At the DD-PBE0 on r2SCAN geometries level, an extra Al atom in borosilicate glass with four B to 15 Si (charge +2, Fermi level at mid-gap, mean over cells' lowest sites) (remark: not checked against measurements; the glass is a bond-switching model) shows an insertion energy relative to an isolated Al atom of -1.40 eV.
At the optB86b-vdW on r2SCAN geometries level, Al at the N position in V2N (divanadium nitride) (#162) (lowest-energy inequivalent site) (remark: not checked against measurements) shows a defect formation energy of dissolved Al, chemical potentials set by bulk Al and N2 of 7.22 eV.